Computed values

| crystal | symmetry | method | result |
|---|---|---|---|
| BiSb3In4O12 | Pm | DFT-PBEsol | hole conductivity effective mass (directional harmonic mean) 2.023 m0; G_VRH 55.32 GPa; polycrystalline Young's modulus (Hill) 145.2 GPa; highest Γ-point phonon frequency of the simulation cell 563.1 cm^-1; formation energy referenced to the Pnma phases of BiInO3 and SbInO3 2.845 meV/atom; Poisson's ratio (Voigt–Reuss–Hill average) 0.312 |
| Hf3ZrN4 | P4/mmm | DFT-PBEsol | formation enthalpy -1.89 eV atom⁻¹ |